DFT results

orthorhombic Am1 O16 V4 Y3 (space group C222) / DFT (r2SCAN) / volume 14 Å³/atom
Y2TiPd3Ga4 (space group P-4m2) / DFT (r2SCAN) / imaginary part of the interband dielectric function at 0.5 eV 56 / imaginary part of the interband dielectric function at 0.75 eV 43 / imaginary part of the interband dielectric function at 1 eV 40 / imaginary part of the interband dielectric function at 1.25 eV 44 / imaginary part of the interband dielectric function at 1.5 eV 25 / imaginary part of the interband dielectric function at 2 eV 15
L12 DyAl3 / DFT (r2SCAN) / σ_abs/V for a small spherical nanoparticle in water at λ = 400–700 nm 8.8 μm²/μm³ / σ_abs/V for a small spherical nanoparticle in water at λ = 700–1350 nm 5.6 μm²/μm³
orthorhombic Cs2 Ge2 O6 Zn1 (space group C2221) / hybrid DFT (HSE06) / calculated direct band gap 4.91 eV / calculated E_g (with SOC) 4.91 eV
orthorhombic Ag1 N1 Zr3 (space group Cmcm) / DFT (r2SCAN) / imaginary part of the interband dielectric function at 3 eV 11 / imaginary part of the interband dielectric function at 5 eV 8.1
monoclinic Ag1 F5 Rh1 (space group C2/c) / hybrid DFT (HSE06) / calculated direct band gap 0.98 eV
monoclinic Ga1 N1 Pt1 Sr2 (space group P21/m) / DFT (r2SCAN) / bulk modulus K 51 GPa
monoclinic Ge1 Rh6 Ti5 (space group P2/m) / DFT (r2SCAN) / electronic DOS at the Fermi energy 0.35 per eV per atom